Computed values

Experimentally, ZnS (phase not stated) has a formation enthalpy of -205.98 kJ/mol (298.15 K). At the PET-OMAD-S (machine-learned potential) level, wurtzite ZnS (P63mc, #186) (started as wurtzite) shows a formation energy of -0.8 eV/atom.
At the DFT-PBE level, orthorhombic tantalum titanium silicide (TaTiSi2) (Pmc21, #26) (remark: doubtful: it includes the strain energy of another functional's geometry) shows a formation energy of -0.6 eV/atom.
At the DFT-PBEsol level, trigonal CdPbSeTe (P3m1, #156) shows a formation energy of -0.3 eV/atom.
At the vdW-DF-C09 level, rhombohedral WSTe (R3m, #160) (R3m order with 55% unlike pairs) (remark: doubtful: it includes the strain energy of another functional's geometry) shows a formation energy of -0.5 eV/atom.